Within r²SCAN, a neutral Ta-on-Nb antisite in TiTa4NbC6 in P3m1 (48-atom cell) is found to have an average outward breathing displacement of the defect's nearest neighbours of -0.013 Å and a largest atomic shift in the host crystal of 0.013 Å.
Within r2SCAN+rVV10, the (110) surface of CdSbO2Cl in P21/m (6.6 Å film) is found to have a surface energy γ of 0.56 J/m2.
HfW2O8 in C2/m was studied in PET-MAD-S 1.6+D3(BJ) (machine-learned potential) (remark: doubtful: it relaxed to a cell whose proportions differ from the given one's by over 8%), where its mean atomic volume equals 14.8 Å³ per atom.
Within MS-B86bl, ordered Zr0.5Ti0.5Te2 in P2/m, monoclinic (remark: doubtful) is found to have a DOS within ~0.4 eV of E_F of 0.374 states/eV per atom.